First-principles data

NH/TiN(111) (1 ML, bulk-continuation N sites), intact adsorbed NH2, surface coverage 1.08 nm⁻²
functional: r2SCAN on r2SCAN+rVV10 geometries
remark: an idealized termination; at best metastable, as a reacted form is lower; a bond of the surface opens
adsorbate-modified work function: 2.31 eV

W(110) (clean surface), adsorbed product of the step CoCp2 → Co(C5H5)* + C5H5*, surface coverage 0.88 nm⁻²
functional: r2SCAN on r2SCAN+rVV10 geometries
remark: the product may have lower forms
adsorbate-modified work function: 4.04 eV